Computed values

Calculations on IrNi$_{2}$GeSi$_{2}$ [Pm, No. 6] with PBEsol yield a mean distance from the Ir site to its first shell of neighbours of 2.564 Å.